Simulation summary

the reaction Al(N(CH3)2)2(Cp)* → Al(N(CH3)2)(Cp)* + N(CH3)2* on Al-terminated Ni2Al3(10-11) | r2SCAN+rVV10//rev-vdW-DF2 (remark: this method puts whole depositions too far uphill; an adsorbate's ring lies on the surface, and has nearly left its metal) | reaction energy (each species adsorbed separately): -0.15 eV
formation of TaI<sub>3</sub>* and an adsorbed nitrogen atom from TaNI<sub>3</sub>* on nitrogen-terminated ε-TaN(10-11) | rev-vdW-DF2 (remark: this method puts whole depositions too far uphill) | reaction energy (each species adsorbed separately): 0.57 eV
otherwise clean Si(001)-2×1, with one P atom in the nearest like top site that isn't bonded to the site, reaction SiH2Cl* → SiHCl* + H* (decomposition of an adsorbed fragment; the group's H moves to a surface Si atom that is three or more bonds from its site, and its Si atom bonds to a surface Si atom that is two bonds from its site) at the two atoms of one dimer (Si-SiH2Cl and Si-Cl), 2.36 nm² cell | HSE06-D3(BJ)//r2SCAN+rVV10 (remark: not checked against measurements; a bare dimer is flat rather than buckled in some state; the reference surface relaxed to a lower form) | reaction energy: -0.45 eV | reaction energy (to the product, at the best site found): -0.80 eV
H-terminated InN(000-1) apart from the reaction site, reaction C2H5* + H* → C2H6(g) (recombinative desorption) at two neighbouring top atoms (N-C2H5 and N-H), 3/4 ML H, 1.30 nm² supercell | RPBE//r2SCAN+rVV10 (remark: not checked against measurements; its electronic state is in doubt) | reaction energy (to the adsorbed products, before desorption): 3.22 eV | desorption energy of the gaseous product: -0.16 eV
otherwise hydrogen-covered germanium (001)-(2×1) surface, reaction SiH2Cl2(g) → SiHCl2* + H* (dissociative adsorption; SiHCl2 goes to the Sn atom and H to the Ge atom) at the two atoms of one dimer (bare Ge and bare Sn), 2.56 nm² simulation cell | HSE06-D3(BJ)//r2SCAN+rVV10 (remark: not checked against measurements; one fragment hasn't reached its own site; other bonds change too; the product isn't quite the equation's) | reaction energy (from the separated reactants to the product): -0.73 eV
reaction AlH2(Cp)* → AlH(Cp)* + H* on Al/Cu-terminated θ-CuAl2(101) | RPBE//rev-vdW-DF2 (remark: this method puts whole depositions too far uphill) | reaction energy (each species adsorbed separately): -0.58 eV
dissociation of adsorbed BH<sub>3</sub> to adsorbed BH<sub>2</sub> and H on Ru(10-15) with 1.8 preadsorbed acetylacetonate ligands per nm², 1.69 nm² cell, acac: acetylacetonate | r2SCAN+rVV10//rev-vdW-DF2 (remark: not checked against measurements) | reaction energy (each species adsorbed separately): -0.86 eV
hydrogen-terminated germanium (111) with one Ge-H bond per top-layer atom, etch step (*Ge)GeF3 + F2(g) → *GeF + GeF4(g) (F2 breaking the last Ge-Ge back bond; once the site has reacted with 2 HF), lateral cell size: 1.25 nm² | rev-vdW-DF2//r2SCAN+rVV10 (remark: not checked against measurements; may include the relief of strain in an etched pit) | reaction energy (from the separated reactants to the separated products): -5.33 eV